DFT results

1. Ruddlesden-Popper Ca4Zr3O10, (001) film at -2% biaxial strain, space group P21/c: GGA-PBEsol (remark: not checked against measurements; the Ruddlesden-Popper cell can't hold tilts that may lower it) strain energy relative to the stress-free cell 216.6 meV per formula unit, mean in-plane stress (positive if tensile) -5.9 GPa
2. perovskite polymorph of GdScO₃, biaxially strained (111) film, ε = -2%, space group P21/c: r2SCAN+rVV10 (remark: not checked against measurements) strain energy relative to the stress-free cell 41.1 meV per formula unit, mean in-plane stress (positive if tensile) -4.4 GPa
3. Ruddlesden-Popper phase Sr₄Ti₃O₁₀, (001) film clamped to the lattice of LaNiO3, space group Cmce: LDA (remark: not checked against measurements; the Ruddlesden-Popper cell can't hold tilts that may lower it) strain energy relative to the stress-free cell 230.3 meV per formula unit, mean in-plane stress (positive if tensile) -7.5 GPa, imposed biaxial strain (positive if tensile) -2.35 %
4. Ruddlesden-Popper phase Sr₄Zr₃O₁₀, biaxially strained (001) film, ε = +2%, space group P21/c: GGA-PBEsol (remark: not checked against measurements; the Ruddlesden-Popper cell can't hold tilts that may lower it) strain energy relative to the stress-free cell 146.9 meV per formula unit, mean in-plane stress (positive if tensile) 4.8 GPa